Task: estimate the PBEsol result for a tungsten atom occupying a molybdenum lattice site (W_Mo) in hexagonal ZrMo2N3 (P63/mcm, No. 193) (1-in-12 replacement).
Answer: near-Fermi-level density of states (DOS, window half-width ≈ 0.4 eV) 0.439 states/eV per atom

Task: estimate the MGGAC result for rhombohedral Ir4Bi3AsS4 (R3, No. 146) (remark: doubtful).
Answer: average electron effective mass 0.69 m₀

Q: What does PBEsol give for a (11-20)-oriented surface of trigonal ordered Sr0.5Ca0.5CuAs (P-3m1, No. 164) (film 4.2 angstroms in thickness)?
A: The surface energy γ is 1.02 J/m^2.

Task: estimate the HSE06 result for a (110) thin film of Ti2TaMo3 (approx. thickness 9 Å, W instead of the outermost Ti).
Answer: calculated electronic band gap 0.00 eV

Task: estimate the PBEsol result for a neutral Al-on-Ti antisite in Hf4Ti2Al3C3 (C2/c) (24-atom cell).
Answer: near-Fermi-level density of states (DOS, window half-width ≈ 0.4 eV) 0.399 states/eV per atom

Q: What does r²SCAN give for a neutral La vacancy (next to 5 Al, 4 Au and 2 La) in La3AuAl3 (C2/m) (42-atom cell, from the pure elements) (remark: doubtful: it includes the strain energy of another functional's geometry)?
A: The defect formation energy is 2.36 eV.

Task: estimate the PBEsol result for a neutral missing nitrogen atom (v_N) (site 1 of 4) in trigonal TaNb2N3 (P-3m1, No. 164) (supercell size: 48 atoms, reference: pure elements).
Answer: defect formation energy 3.13 eV

Task: estimate the r²SCAN result for Br substituting for O (2-fold site) in Ba5V5O14 (P-3m1) (1 in 14).
Answer: substitution energy 3.01 eV

Q: What does r²SCAN give for a neutral missing selenium atom (v_Se) (site 1 of 2) in tetragonal ordered SrS0.2Se0.8 (I4/mmm, No. 139) (30 atoms/cell)?
A: The total spin magnetic moment of the cell is 0.000 Bohr magnetons and the largest local magnetic moment (spin contribution) is 0.000 Bohr magnetons.

Task: estimate the r²SCAN result for a (010)-oriented surface of monoclinic AuZn5 (P21/m, No. 11) (film 12.0 angstroms in thickness).
Answer: work function Φ 4.09 eV

Task: estimate the PBEsol result for a (001)-oriented surface of triclinic Au8ZnAl2 (P-1, No. 2) (film 13.2 angstroms in thickness).
Answer: work function Φ 4.92 eV

Q: What does PBEsol give for a cadmium atom occupying a manganese lattice site (Cd_Mn) in monoclinic Ca2MnSbO6 (P21/m, No. 11) (1-in-4 replacement) (remark: not the ground state)?
A: The substitution energy is 1.57 eV.

Task: estimate the r²SCAN result for a (010)-oriented surface of monoclinic ordered GaP0.8Sb0.2 (Cm, No. 8) (film 3.9 angstroms in thickness).
Answer: conduction band minimum below the vacuum level 3.61 eV

Task: estimate the PBEsol result for tetragonal Hf4VN4 (I4/m, No. 87) (remark: without LO-TO splitting).
Answer: top zone-centre optical mode 632 cm-1

Q: What does PBEsol give for a bismuth atom occupying a tellurium lattice site (Bi_Te) in a sheet of Ga2S2Te (1-in-12 replacement)?
A: The near-Fermi-level density of states (DOS, window half-width ≈ 0.4 eV) is 0.231 states/eV per atom.

Q: What does PET-MAD-S 1.6+D3(BJ) (machine-learned potential) give for Fr3KBr2Cl2 (Cmmm)?
A: The highest Γ-point phonon frequency of the simulation cell is 112.6 cm-1 and the mixing energy relative to Fr3KBr4 and Fr3KCl4 in the Cmmm structure is -0.621 meV atom⁻¹.